First-principles data

ordered Rb₀.₅Na₀.₅BiF₄ in #10 by DFT (PBEsol) -> mean distance between the sodium site and the 8 closest atoms 2.663 angstrom